- trigonal gallium scandium indium nitride GaScInN₃ (P3m1, trigonal): DFT-PBEsol (remark: doubtful) electron effective mass m* 0.16 m0
- α-quartz SiO2 (P3221), -1.5% biaxial strain in the (11-20) plane: DFT-PBEsol electron effective mass m* 0.50 m0; vs experimental value: SiO2 (amorphous): electron mass 0.5 m_e (film, tunnelling effective mass, thermally grown thin oxide, Fowler-Nordheim tunnelling)
- Be2YN2Cl (P-6m2): PW91 electron effective mass m* 1.08 m0
- triclinic YTaBr₂Cl₆ (P1, triclinic), ε_[001] = +1%, uniaxial: DFT-PBE electron effective mass m* 2.21 m0
- tetragonal lutetium tantalum oxide LuTaO₄ (P-4m2, tetragonal): DFT (LDA) (remark: doubtful) electron effective mass m* 0.65 m0
- tetragonal cesium gallium fluoride CsGaF₄ (I-4m2, tetragonal): DFT (LDA) electron effective mass m* 0.55 m0
- Li2CuTeS3I (Cm), +2% biaxial strain in the (010) plane, other dimensions held: DFT-PBE electron effective mass m* 0.41 m0
- rhombohedral TlSbO₃ (R-3, rhombohedral), constrained to the BiSbO₃ lattice: DFT-r2SCAN electron effective mass m* 0.91 m0